MS0 run on FeCoPt [I4mm] (remark: doubtful: it includes the strain energy of another functional's geometry) finished: formation energy = -0.24 eV/atom